crystal; symmetry; case; theory; remark; result
Mg2PN3; Cmc21; Sb substituting for Mg, 1 in 16; r2SCAN+rVV10; -; "net spin moment of the cell 1 μB; largest spin moment on one atom 0.171 μB"
orthorhombic Ga2Ca2O5; Ima2; Zn dopant on a Ga site (6-fold site), 1/8 substitution; r2SCAN+rVV10; doubtful: the moment doesn't fit the electron count, so bands are partly filled on this k-mesh; "net spin moment of the cell 0.778 μB; largest spin moment on one atom 0.122 μB"
B3 aluminium arsenide; -; Sn dopant on an Al site, 6.25% Sn-doped; MS2; doubtful: the moment doesn't fit the electron count, so bands are partly filled on this k-mesh; "net spin moment of the cell 0.703 μB; largest spin moment on one atom 0.110 μB"
monoclinic barium bismuth oxyborate; C2/m; neutral Bi vacancy, cell size N_atoms = 42; optB88-vdW; -; "net spin moment of the cell 1 μB; largest spin moment on one atom 0.293 μB"
rhombohedral bismuth iron oxide; R3c; Sc dopant on a Fe site, 1/8 substitution; PBEsol; -; "net spin moment of the cell 5 μB; largest spin moment on one atom 3.619 μB"
rhombohedral Mn2InBiO6; R3; As dopant on a Bi site, 1/4 substitution; r2SCAN-L; -; "net spin moment of the cell 32 μB; largest spin moment on one atom 4.125 μB"
cubic TiCa6O8; Fm-3m; N dopant on an O site (5-fold site), 12.5% N-doped; r²SCAN; -; net spin moment of the cell 1 μB
double perovskite dicesium sodium yttrium hexachloride; -; Se dopant on a Cl site, 1/24 substitution; r²SCAN; -; "net spin moment of the cell 1 μB; largest spin moment on one atom 0.664 μB"